Simulation summary

formula	symmetry	system	method	remark	result
CuAl5	P-6m2	V_{Al}× (site 3 of 3), Cu-rich limit, 24-atom supercell	r2SCAN meta-GGA	-	E_f 0.7 eV
In6PSb5	Cm	P_{Sb}× (site 2 of 5), 36-atom supercell	r2SCAN meta-GGA	-	average nearest-neighbor outward relaxation at the defect site -0.203 Å; max. displacement of host atoms 0.226 Å
Mg4IrPdIn2	P-6m2	neutral Ir vacancy, 32-atom cell	r2SCAN meta-GGA	-	average nearest-neighbor outward relaxation at the defect site 0.056 Å; max. displacement of host atoms 0.163 Å
Ca2MoWO8	P2/c	-	DFT (PBEsol)	-	harmonic mean of the directional hole effective masses 2.125 m_e
Sr5N2S2	C2/m	-	HSE06 hybrid DFT	-	calculated VBM–CBM gap 1.7 eV
La2Ni3Ga2	P21/m	neutral La vacancy (12-fold site), 28-atom cell, from the pure elements	r²SCAN+rVV10	-	E_f 3.0 eV
V3Mo2Ru	P4/mmm	(110) surface, 4.3 Å thick film	HSE06 hybrid DFT	doubtful	D(E) averaged from about 0.2 eV below to about 0.2 eV above EF 0.768 states/eV per atom
Na2HfI6	-	neutral Na vacancy in a sheet, 36-atom cell	HSE06 hybrid DFT	-	WF 7.1 eV
SrIn	C2/m	-	r2SCAN meta-GGA	-	D(E) averaged from about 0.4 eV below to about 0.4 eV above EF 0.349 states/eV per atom
RhCo4Pt3	C2/m	(010) surface, 4.0 Å thick film	MACE-MPA-0 (machine-learned potential)	-	specific surface energy 2.2 J/m2
δ-FeAl3Si2	Pbcn	Ge_{Al} (10-fold site), 1 out of 12	HSE06 hybrid DFT	doubtful: it includes the strain energy of another functional's geometry	substitution energy E_sub 0.8 eV
In3Ga2AlAs6	P2	Mg_{In} (site 2 of 2), 1 out of 6	optB88-vdW	-	calculated largest energy gap near the Fermi level 0.246 eV; calculated E_LUMO − E_HOMO 0.000 eV
TaCrGa	C2/m	Fe substituting for Cr, 1 in 12	r2SCAN meta-GGA	doubtful: the cells may differ in a second way, such as a distortion that only some of them made, so their differences needn't come from the stated change	doped-site bond distance d_avg, averaged over the 6 nearest neighbours 2.494 Å
La2FeAlO6	C2/m	Zn substituting for Al, 1 in 4	HSE06 hybrid DFT	not the ground state; doubtful: it includes the strain energy of another functional's geometry	substitution energy E_sub 6.2 eV
Ni3In4	C2/m	-	r2SCAN meta-GGA	-	volume 18 A^3/atom
ZnCN2	C2	As_{N}, 1 out of 16	PET-OMat-S (machine-learned potential)	-	substitution energy E_sub 2.3 eV
MgTl2CoF6	Fm-3m	-	r2SCAN meta-GGA	-	spin polarization P close to the Fermi level -100 %; largest local magnetic moment (spin contribution) 2.694 μ_B
Hf4Se5Te3	Pm	V_{Hf}× (next to 3 Se and 3 Te), 24-atom supercell, referenced to the pure elements	DFT-LDA	doubtful: it includes the strain energy of another functional's geometry	E_f 5.6 eV
CsRbLi2Se2	P4mm	V_{Se}× (site 2 of 2), 48-atom supercell, referenced to the pure elements	r2SCAN meta-GGA	-	E_f 5.0 eV
La2PtZn3Ga4	P-4m2	neutral Pt vacancy, 40-atom cell	DFT (PBEsol)	-	D(E) averaged from about 0.4 eV below to about 0.4 eV above EF 0.450 states/eV per atom
Ti2Cu3Si	P6_3/mmc	(10-10) surface, 12.6 Å thick film	HSE06 hybrid DFT	-	net magnetization 0.5 μB per atom
Mg2Co3O8	C2/m	-	r2SCAN meta-GGA	-	volume 10 A^3/atom
Ca4Ru4B3C	I4mm	-	PET-MAD-S 1.6 (machine-learned potential)	-	volume 20 A^3/atom
Sr3CaPd4P4	Pmm2	-	r2SCAN meta-GGA	-	formation energy per atom -1.1 eV/atom
Ta4Nb2C3	P31m	V_{Nb}×, 27-atom supercell, referenced to the pure elements	DFT (PBEsol)	-	E_f 5.2 eV
RbNaIrF6	P312	Li_{i}×, 27-atom supercell	DFT-LDA	-	M_tot per cell 2 μ_B; largest local magnetic moment (spin contribution) 0.462 μ_B
BiSb2GaSe6	-	Se_{Sb}× (6-fold site) in a sheet, 20-atom supercell, referenced to the pure elements	HSE06 hybrid DFT	doubtful: it includes the strain energy of another functional's geometry	E_f 1.3 eV
PdAg2F5	P-1	V_{F}× (site 3 of 3), 32-atom supercell, referenced to the pure elements	r²SCAN+D3(BJ)-ATM	-	E_f 2.8 eV
Ni3Sn4	R-3m	neutral Ni-on-Sn antisite (6-fold site), 28-atom cell, Sn-rich	DFT (PBEsol)	-	E_f 2.9 eV
MoAl4	Cm	Pt_{Al} (site 4 of 7), 1 out of 24	AM05	-	D(E) averaged from about 0.4 eV below to about 0.4 eV above EF 0.421 states/eV per atom
HfAuAl	P-6m2	V_{Au}×, 36-atom supercell	HSE06 hybrid DFT	doubtful	D(E) averaged from about 0.4 eV below to about 0.4 eV above EF 0.421 states/eV per atom
MgZn3SSe3	Cm	Sb_{Mg}, 1 out of 4	DFT (PBEsol)	doubtful	substitution energy E_sub 3.9 eV